Q: What does DFT (r2SCAN) give for Mn1 Te4 V2 [C2/m, No. 12]?
A: The field gradient Vzz (Mn) is -1.40 ×10²¹ V/m², the field gradient's asymmetry (Mn) is 0.44, the quadrupole coupling size (Mn) is 11.2 MHz, the highest NQR line (Mn) is 3.24 MHz, the field gradient Vzz (V) is 2.17 ×10²¹ V/m² and the field gradient's asymmetry (V) is 0.14.

Q: What does DFT (r2SCAN) give for Al4 Au3 La2 Si1 [P-4m2, No. 115]?
A: The field gradient Vzz (La) is -5.85 ×10²¹ V/m², the field gradient's asymmetry (La) is 0.96, the quadrupole coupling size (La) is 29.1 MHz, the highest NQR line (La) is 5.63 MHz, the field gradient Vzz (Si) is -4.53 ×10²¹ V/m² and the field gradient's asymmetry (Si) is 0.00.

Q: What does DFT (r2SCAN) give for F6 In1 Sr1 Tl1 [Imma, No. 74]?
A: The field gradient Vzz (Tl) is 4.78 ×10²¹ V/m², the field gradient's asymmetry (Tl) is 0.10, the field gradient Vzz (Sr) is -7.33 ×10²¹ V/m², the field gradient's asymmetry (Sr) is 0.99, the quadrupole coupling size (Sr) is 54.1 MHz and the highest NQR line (Sr) is 8.26 MHz.

Q: What does r2SCAN+rVV10 give for Cs2NbCl5F [I4mm]?
A: The field gradient Vzz (Cs) is 3.54 ×10²¹ V/m², the field gradient's asymmetry (Cs) is 0.60, the quadrupole coupling size (Cs) is 0.293 MHz, the highest NQR line (Cs) is 0.061 MHz, the field gradient Vzz (Nb) is 5.15 ×10²¹ V/m² and the field gradient's asymmetry (Nb) is 0.00.

Q: What does DFT (r2SCAN) give for Al4 Cu1 La2 Rh3 [P-4m2, No. 115]?
A: The field gradient Vzz (La) is 3.49 ×10²¹ V/m², the field gradient's asymmetry (La) is 0.14, the quadrupole coupling size (La) is 17.4 MHz, the highest NQR line (La) is 3.72 MHz, the field gradient Vzz (Cu) is 3.03 ×10²¹ V/m² and the field gradient's asymmetry (Cu) is 0.00.

Q: What does DFT (r2SCAN) give for Sc4FeBi [C2/c]?
A: The field gradient Vzz (Fe) is -2.52 ×10²¹ V/m², the field gradient's asymmetry (Fe) is 0.58, the field gradient Vzz (Bi) is 26.4 ×10²¹ V/m², the field gradient's asymmetry (Bi) is 0.28, the quadrupole coupling size (Bi) is 269 MHz and the highest NQR line (Bi) is 44.5 MHz.

Task: estimate the DFT (r2SCAN) result for F7 Sm1 Zr1 [P2_1, No. 4].
Answer: field gradient Vzz (Zr) 1.87 ×10²¹ V/m², field gradient's asymmetry (Zr) 0.77, quadrupole coupling size (Zr) 7.94 MHz and highest NQR line (Zr) 2.18 MHz

Task: estimate the DFT (r2SCAN) result for Mo1 Rh7 [Fm-3m, No. 225].
Answer: field gradient Vzz (Mo) 0.00 ×10²¹ V/m²

Task: estimate the DFT (r2SCAN) result for Na2 S1 [P6_3/mmc, No. 194].
Answer: field gradient Vzz (S) -1.34 ×10²¹ V/m², field gradient's asymmetry (S) 0.00, quadrupole coupling size (S) 2.24 MHz and highest NQR line (S) 1.12 MHz

Q: What does r2SCAN+rVV10 give for C8H12ClN3O [P-1]?
A: The field gradient Vzz (O) is 16.7 ×10²¹ V/m², the field gradient's asymmetry (O) is 0.75, the quadrupole coupling size (O) is 10.4 MHz, the highest NQR line (O) is 2.86 MHz, the field gradient Vzz (Cl) is -3.19 ×10²¹ V/m² and the field gradient's asymmetry (Cl) is 0.28.

Q: What does DFT (r2SCAN) give for Eu2 In4 Ni1 Rh1 [Amm2, No. 38]?
A: The field gradient Vzz (Ni) is 2.69 ×10²¹ V/m², the field gradient's asymmetry (Ni) is 0.90, the quadrupole coupling size (Ni) is 10.5 MHz, the highest NQR line (Ni) is 5.94 MHz, the field gradient Vzz (Rh) is 8.03 ×10²¹ V/m² and the field gradient's asymmetry (Rh) is 0.15.

Q: What does DFT (r2SCAN) give for Pd2 Sc2 Y1 [P4/mbm, No. 127]?
A: The field gradient Vzz (Pd) is -8.34 ×10²¹ V/m², the field gradient's asymmetry (Pd) is 0.90, the quadrupole coupling size (Pd) is 133 MHz and the highest NQR line (Pd) is 35.8 MHz.